DFT results

triclinic KGeSe₃ (P1̄, #2) / r2SCAN+rVV10 shifted to the HSE06 gap / principal refractive index at 589 nm (axis inclined 7° to c) 2.56 / RI at 589 nm (vibration direction 19° from b) 2.70 / refractive index at 589 nm for light polarized at 43° to a 3.39
trigonal bismuth trichloride (P3̄1m, #162) / r2SCAN shifted to the HSE06 gap + SOC / ordinary index n_o at 589 nm (E ⊥ c) 2.29 / index of refraction along c at a wavelength of 589 nm 2.20
orthorhombic PaFrB₂O₆ (Pmn2₁, #31) / r2SCAN shifted to the HSE06 gap + SOC / index of refraction along a at a wavelength of 589 nm 1.70 / refractive index along the b axis at 589 nm 1.72 / index of refraction along c at a wavelength of 589 nm 1.73
orthorhombic NbLiRb₂Se₄ (Fddd, #70) / r2SCAN+rVV10 shifted to the HSE06 gap / index of refraction along a at a wavelength of 589 nm 2.52 / refractive index along the b axis at 589 nm 2.44 / index of refraction along c at a wavelength of 589 nm 2.38
monoclinic RuK₂Cs₂O₄ (C2/m, #12) / r2SCAN shifted to the HSE06 gap / principal refractive index at 589 nm (axis inclined 28° to c) 1.94 / RI at 589 nm (vibration direction 56° from b) 2.16 / RI at 589 nm (vibration direction 39° from b) 2.39
trigonal Fr₂ZrP₂O₈ (P3̄m1, #164) / r2SCAN shifted to the HSE06 gap / ordinary index n_o at 589 nm (E ⊥ c) 1.67 / index of refraction along c at a wavelength of 589 nm 1.65
Ca3HfSi2O9 (P21/c) / r2SCAN shifted to the HSE06 gap / refractive index along the b axis at 589 nm 1.74 / principal refractive index at 589 nm (axis inclined 30° to c) 1.75 / refractive index at 589 nm for light polarized at 29° to a 1.76
TlHgMnCl5 (C2/c) / r2SCAN+U+rVV10 shifted to the HSE06 gap / n (λ = 589 nm, E nearly ⊥ bc) 1.96 / refractive index along the b axis at 589 nm 2.00 / principal refractive index at 589 nm (axis inclined 5° to c) 2.02
Na3GeTe3 (P21/c) / r2SCAN+rVV10 shifted to the HSE06 gap / principal refractive index at 589 nm (axis inclined 4° to c) 2.84 / refractive index along the b axis at 589 nm 2.96 / n (λ = 589 nm, E nearly ⊥ bc) 3.20
monoclinic C₃H₉Br₃P₂ (P2₁/c, #14) / r2SCAN+rVV10 shifted to the HSE06 gap / refractive index at 589 nm for light polarized at 7° to a 1.93 / refractive index at 589 nm nearly normal to the ab plane 2.11 / refractive index along the b axis at 589 nm 2.23
monoclinic SrLiBO₃ (P2₁/c, #14) / r2SCAN shifted to the HSE06 gap / refractive index at 589 nm for light polarized at 16° to a 1.64 / refractive index along the b axis at 589 nm 1.67 / principal refractive index at 589 nm (axis inclined 48° to c) 1.69
Cs2LiCoO4 (Fddd) / r2SCAN+U shifted to the HSE06 gap / index of refraction along a at a wavelength of 589 nm 2.23 / refractive index along the b axis at 589 nm 2.10 / index of refraction along c at a wavelength of 589 nm 1.87
monoclinic AmVP₂O₈ (C2/m, #12) / r2SCAN+U shifted to the HSE06 gap / RI at 589 nm (vibration direction 25° from b) 1.81 / principal refractive index at 589 nm (axis inclined 48° to c) 1.82 / refractive index at 589 nm for light polarized at 44° to a 1.88
monoclinic PaBa₂N₃ (C2/m, #12) / r2SCAN shifted to the HSE06 gap / refractive index at 589 nm for light polarized at 35° to a 2.94 / refractive index along the b axis at 589 nm 2.97 / principal refractive index at 589 nm (axis inclined 17° to c) 3.10
triclinic V₂FeO₆ (P1, #1) / r2SCAN+U shifted to the HSE06 gap / principal refractive index at 589 nm (axis inclined 17° to c) 1.64 / refractive index at 589 nm for light polarized at 20° to a 1.93 / index of refraction at 589 nm for light polarized almost perpendicular to the ac-plane 2.09
monoclinic BiLi₃Br₆ (C2, #5) / r2SCAN+rVV10 shifted to the HSE06 gap / refractive index at 589 nm nearly normal to the ab plane 2.13 / refractive index at 589 nm for light polarized at 4° to a 2.17 / refractive index along the b axis at 589 nm 2.19
orthorhombic AgNdBaS₃ (Cmcm, #63) / r2SCAN+rVV10 shifted to the HSE06 gap / index of refraction along a at a wavelength of 589 nm 2.63 / refractive index along the b axis at 589 nm 2.54 / index of refraction along c at a wavelength of 589 nm 2.58
monoclinic SnZrS₄ (C2/m, #12) / r2SCAN+rVV10 shifted to the HSE06 gap / refractive index at 589 nm for light polarized at 42° to a 2.81 / refractive index along the b axis at 589 nm 3.59 / principal refractive index at 589 nm (axis inclined 15° to c) 3.77
monoclinic In₂MgBa₂As₄ (C2/m, #12) / r2SCAN+rVV10 shifted to the HSE06 gap / principal refractive index at 589 nm (axis inclined 10° to c) 3.52 / refractive index along the b axis at 589 nm 3.72 / refractive index at 589 nm for light polarized at 28° to a 4.05
monoclinic Eu₂C₃O₉ (C2, #5) / r2SCAN shifted to the HSE06 gap / refractive index at 589 nm for light polarized at 22° to a 1.78 / refractive index along the b axis at 589 nm 1.80 / principal refractive index at 589 nm (axis inclined 22° to c) 1.80
monoclinic CeSr₂NaS₄ (P2/m, #10) / r2SCAN+rVV10 shifted to the HSE06 gap / refractive index at 589 nm for light polarized at 43° to a 2.05 / refractive index along the b axis at 589 nm 2.07 / principal refractive index at 589 nm (axis inclined 24° to c) 2.12
monoclinic RuNaO₂F₂ (P2₁/c, #14) / r2SCAN shifted to the HSE06 gap / index of refraction for 589 nm light polarized perpendicular to the bc-plane 2.55 / refractive index along the b axis at 589 nm 3.62 / index of refraction along c at a wavelength of 589 nm 5.46
monoclinic C₉H₁₄N₂O₂ (P2₁, #4) / r2SCAN+rVV10 shifted to the HSE06 gap / principal refractive index at 589 nm (axis inclined 35° to c) 1.55 / refractive index along the b axis at 589 nm 1.68 / refractive index at 589 nm for light polarized at 32° to a 1.69
Cs2RbPaO4 (P2/m) / r2SCAN shifted to the HSE06 gap / refractive index at 589 nm for light polarized at 53° to a 1.82 / refractive index along the b axis at 589 nm 1.88 / principal refractive index at 589 nm (axis inclined 30° to c) 1.92